[DFT (LDA)] Al₄NPAs₂ (#25), carbon-on-nitrogen substitution, 1/4 substitution: ΔE_sub = 3.18 eV
[r2SCAN+rVV10] CsTlBr₂ (#166), neutral cesium monovacancy, 28-atom simulation cell: total spin moment per cell = 0.962 μB, maximum atom-resolved spin moment = 0.075 μB
[OFR2] Ag₃Sn₂Sb₂ (#2): average DOS within approximately ±0.4 eV of the Fermi level = 0.409 states/eV per atom
[DFT-PBEsol] HfTi3C2N2 (R-3m), neutral O interstitial, 32-atom cell: average DOS within approximately ±0.4 eV of the Fermi level = 0.310 states/eV per atom
[mTASK] Pb₄Sn₃Se₂Te₅ (#8), neutral tellurium monovacancy (site 5 of 5), 42-atom simulation cell: theoretical largest spacing between adjacent energy levels near the Fermi level = 0.301 eV, theoretical HOMO-LUMO energy gap ΔEHL = 0.301 eV
[r2SCAN+D3(BJ)] In₃Ga₂AlSb₆ (#3), neutral indium monovacancy (site 1 of 2), 24-atom supercell, elemental reference states: formation enthalpy = 2.65 eV
[WC] FeGa₅ (#140): average DOS within approximately ±0.4 eV of the Fermi level = 0.601 states/eV per atom, spin polarization around the Fermi energy = -21.79 %, maximum atom-resolved spin moment = 0.582 μB
[hybrid DFT (HSE06)] GdP, (001) film, about 8 Å thick, with Zr for the outermost Gd: maximum atom-resolved spin moment = 6.892 μB
[HSE12s] Hf₂PtNiSi₂(112̄0) surface (#160), 10.4-Å-thick slab: theoretical bandgap energy = 0.24 eV
[DFT-PBEsol] Sr₂TiRuO₆ (#225), aluminum-on-ruthenium substitution, 1/4 substitution: ΔE_sub = -5.09 eV
[DFT-PBEsol] WTi2VC4 (C2/m), (010) surface, 6.0 Å film: average DOS within approximately ±0.2 eV of the Fermi level = 0.489 states/eV per atom
[DFT-PBEsol] Cu₅Sn (#155): average DOS within approximately ±0.4 eV of the Fermi level = 0.290 states/eV per atom